Computed values

Within r2SCAN meta-GGA, AlV6Sb (Pm-3) (remark: metallic, and in good metals electrons carry most of the heat) is found to have a bulk over shear modulus of 3.23, a longitudinal sound speed of 6.11 km/s, a transverse sound speed of 2.86 km/s, a mean sound speed of 3.22 km/s, a Debye temperature of 395 K and a minimum lattice thermal conductivity of 1.1 W/(m K). Within r2SCAN meta-GGA, Mg2FePt9 (P4/mmm) (remark: metallic, and in good metals electrons carry most of the heat) is found to have a bulk over shear modulus of 2.43, a longitudinal sound speed of 4.43 km/s, a transverse sound speed of 2.28 km/s, a mean sound speed of 2.56 km/s, a Debye temperature of 309 K and a minimum lattice thermal conductivity of 0.82 W/(m K). PtI3 (C2/c) was studied in r²SCAN+rVV10, where its bulk over shear modulus equals 1.52, its longitudinal sound speed equals 2.42 km/s, its transverse sound speed equals 1.43 km/s, its mean sound speed equals 1.58 km/s, its Debye temperature equals 147 K and its minimum lattice thermal conductivity equals 0.28 W/(m K). La2GeSb (Cmcm) was studied in r²SCAN+rVV10 (remark: metallic, and in good metals electrons carry most of the heat), where its bulk over shear modulus equals 1.82, its longitudinal sound speed equals 4.02 km/s, its transverse sound speed equals 2.27 km/s, its mean sound speed equals 2.52 km/s, its Debye temperature equals 238 K and its minimum lattice thermal conductivity equals 0.48 W/(m K). CoLa3 (Pnma) was studied in r2SCAN meta-GGA (remark: metallic, and in good metals electrons carry most of the heat), where its bulk over shear modulus equals 2.54, its longitudinal sound speed equals 2.66 km/s, its transverse sound speed equals 1.35 km/s, its mean sound speed equals 1.52 km/s, its Debye temperature equals 145 K and its minimum lattice thermal conductivity equals 0.31 W/(m K). Within r2SCAN meta-GGA, In3CoHo8 (P6_3mc) (remark: metallic, and in good metals electrons carry most of the heat) is found to have a bulk over shear modulus of 1.69, a longitudinal sound speed of 3.38 km/s, a transverse sound speed of 1.94 km/s, a mean sound speed of 2.16 km/s, a Debye temperature of 216 K and a minimum lattice thermal conductivity of 0.46 W/(m K). C5H4CoNO3P (P2_1/c) was studied in r²SCAN+rVV10, where its bulk over shear modulus equals 2.27, its longitudinal sound speed equals 4.18 km/s, its transverse sound speed equals 2.20 km/s, its mean sound speed equals 2.46 km/s, its Debye temperature equals 335 K and its minimum lattice thermal conductivity equals 1.0 W/(m K). Within r²SCAN+rVV10, HgGeS (Pmmn) is found to have a bulk over shear modulus of 2.74, a longitudinal sound speed of 2.31 km/s, a transverse sound speed of 1.15 km/s, a mean sound speed of 1.29 km/s, a Debye temperature of 133 K and a minimum lattice thermal conductivity of 0.31 W/(m K). Within r2SCAN meta-GGA, MgY2C (P6_3/mmc) (remark: metallic, and in good metals electrons carry most of the heat) is found to have a bulk over shear modulus of 1.87, a longitudinal sound speed of 4.99 km/s, a transverse sound speed of 2.79 km/s, a mean sound speed of 3.11 km/s, a Debye temperature of 321 K and a minimum lattice thermal conductivity of 0.71 W/(m K). In2ZnMg4Sr (R-3m) was studied in r2SCAN meta-GGA (remark: metallic, and in good metals electrons carry most of the heat), where its bulk over shear modulus equals 1.87, its longitudinal sound speed equals 3.82 km/s, its transverse sound speed equals 2.13 km/s, its mean sound speed equals 2.37 km/s, its Debye temperature equals 243 K and its minimum lattice thermal conductivity equals 0.53 W/(m K). C5H4O2N2 (P2_1/m) was studied in r²SCAN+rVV10, where its bulk over shear modulus equals 1.82, its longitudinal sound speed equals 4.74 km/s, its transverse sound speed equals 2.67 km/s, its mean sound speed equals 2.97 km/s, its Debye temperature equals 420 K and its minimum lattice thermal conductivity equals 1.3 W/(m K). Within r2SCAN meta-GGA, SnAl3IrY3Si (P-6) (remark: metallic, and in good metals electrons carry most of the heat) is found to have a bulk over shear modulus of 1.39, a longitudinal sound speed of 5.54 km/s, a transverse sound speed of 3.36 km/s, a mean sound speed of 3.71 km/s, a Debye temperature of 403 K and a minimum lattice thermal conductivity of 0.91 W/(m K). Within r²SCAN+rVV10, C9H15BN8 (P-1) is found to have a bulk over shear modulus of 2.69, a longitudinal sound speed of 3.81 km/s, a transverse sound speed of 1.90 km/s, a mean sound speed of 2.13 km/s, a Debye temperature of 303 K and a minimum lattice thermal conductivity of 0.96 W/(m K). Within r2SCAN meta-GGA, Sn2Cu2ZrSc (P3m1) (remark: metallic, and in good metals electrons carry most of the heat) is found to have a bulk over shear modulus of 1.57, a longitudinal sound speed of 5.05 km/s, a transverse sound speed of 2.96 km/s, a mean sound speed of 3.28 km/s, a Debye temperature of 367 K and a minimum lattice thermal conductivity of 0.86 W/(m K). In2AuEu (Cmcm) was studied in r2SCAN meta-GGA (remark: metallic, and in good metals electrons carry most of the heat), where its bulk over shear modulus equals 1.96, its longitudinal sound speed equals 3.24 km/s, its transverse sound speed equals 1.79 km/s, its mean sound speed equals 1.99 km/s, its Debye temperature equals 204 K and its minimum lattice thermal conductivity equals 0.45 W/(m K). Sr2AlRuO6 (Fm-3m) was studied in r2SCAN meta-GGA, where its bulk over shear modulus equals 1.61, its longitudinal sound speed equals 7.64 km/s, its transverse sound speed equals 4.45 km/s, its mean sound speed equals 4.94 km/s, its Debye temperature equals 653 K and its minimum lattice thermal conductivity equals 1.8 W/(m K).